DFT results

GGA-PBEsol gives tetragonal Mn2Au3 (space group I4/mmm, No. 139) (remark: not the ground state) a K0 of 146 GPa.
PET-OMat-S (machine-learned potential) predicts that trigonal AlGa5PN5 (space group P3m1, No. 156) has a K0 of 141 GPa.
PET-OMat-S (machine-learned potential) predicts that tetragonal In2TiSc5N2 (space group I4/mmm, No. 139) has a K0 of 110 GPa.
GGA-PBEsol gives trigonal PdCsO6I (space group P312, No. 149) a K0 of 53 GPa.